Computed values

compound & space group & case & functional & remark & ΔE$_{sub}$ [eV] \\
\hline
CdZnTe2 & P1 & Al substituting for Zn (site 2 of 2), 1 in 8 & DFT-PBEsol & doubtful & 0.98 \\
Se & P3121 & Cl substituting for Se, under -0.8% of biaxial strain in the (0001) plane, 1 in 27 & PET-OMat-S (machine-learned potential) & - & -0.07 \\
BeZnO2 & I-42d & Au substituting for Zn, 1 in 10 & DFT-PBE & - & 4.65 \\
rhombohedral In$_{3}$AlO$_{6}$ (indium aluminum oxide) & #146 & point defect Hg$_{In}$ (site 3 of 3), 1-in-12 replacement & optB88-vdW & doubtful: it includes the strain energy of another functional's geometry & 3.92 \\
Hf3ZrS5Se3 & Cm & Sc substituting for Hf (next to 4 S and 2 Se), 1 in 6 & DFT (LDA) & doubtful: it includes the strain energy of another functional's geometry & 0.14 \\
GeSi9 & R3m & Ga substituting for Ge, 1 in 4 & SevenNet-l3i5 (machine-learned potential) & - & 0.16 \\
B2 ScAl & Pm-3m & In substituting for Al, 1 in 16 & SevenNet-0 (machine-learned potential) & - & 0.10 \\
cubic Si$_{4}$GeC$_{3}$ & #215 & point defect As$_{Ge}$, 1-in-4 replacement & DFT-PBEsol & doubtful: it includes the strain energy of another functional's geometry & -1.40 \\
vysotskite (PdS) & P42/m & Se substituting for S, 1 in 16 & DFT-PBEsol & - & 0.29 \\
tetragonal SnGe$_{3}$Se$_{8}$ & #81 & point defect Si$_{Ge}$ (site 1 of 2), 1-in-6 replacement & DFT-PBEsol & - & -0.56 \\
monoclinic SnC$_{3}$O$_{8}$ & #5 & point defect Ge$_{C}$ (site 2 of 2), 1-in-6 replacement & PW91 & doubtful: it includes the strain energy of another functional's geometry & -2.87 \\
α-cristobalite silicon dioxide & #92 & point defect B$_{Si}$, 1-in-8 replacement & WC & doubtful: it includes the strain energy of another functional's geometry & 3.27 \\
monoclinic Sn$_{2}$GeSi$_{5}$ & #8 & point defect P$_{Si}$ (site 8 of 10), 1-in-30 replacement & DFT (LDA) & doubtful & 0.30 \\
monoclinic SnSi$_{2}$Ge$_{3}$ & #3 & point defect Bi$_{Si}$ (site 1 of 3), 1-in-8 replacement & PW91 & doubtful: it includes the strain energy of another functional's geometry & 0.83 \\
rhombohedral PtNiCuAl$_{3}$ intermetallic & #160 & point defect Fe$_{Ni}$, 1-in-4 replacement & DFT-r2SCAN & - & 0.24 \\
LiFe2ZnAs2 & P4mm & Cu substituting for Li, 1 in 4 & MACE-MPA-0 (machine-learned potential) & - & 1.02 \\
orthorhombic Sn$_{3}$Ge$_{3}$N$_{8}$ & #44 & point defect Ga$_{Ge}$ (4-fold site), 1-in-6 replacement & DFT-PBE & doubtful: it includes the strain energy of another functional's geometry & 0.27 \\
alpha-trisilicon tetranitride & - & point defect S$_{N}$ (site 4 of 4), 1-in-16 replacement & PBE+D3(BJ) & doubtful: it includes the strain energy of another functional's geometry & 4.36 \\
cubic indium(III) nitride & #216 & point defect Ge$_{In}$, 1-in-16 replacement & DFT-PBEsol & doubtful & -0.55 \\
monoclinic GeSi$_{2}$N$_{4}$ & #11 & point defect Sb$_{Ge}$, 1-in-4 replacement & DFT-PBEsol & doubtful & 4.04 \\
orthorhombic SiCO$_{4}$ & #20 & point defect Ga$_{C}$, 1-in-4 replacement & SCAN & doubtful: it includes the strain energy of another functional's geometry & 0.32 \\
Mo2S2SeTe & P3m1 & I substituting for Te, 1 in 4 & r2SCAN+D3(BJ) & - & 1.02 \\
Al4TeSeS2 & #156 & Zn(Al) defect (site 3 of 4), 1-in-16 replacement & PBE+D3(BJ) & - & 0.30 \\
Li2TaNbO6 & R3 & Ni substituting for Li (site 1 of 2), 1 in 8 & DFT-PBEsol & - & 4.14 \\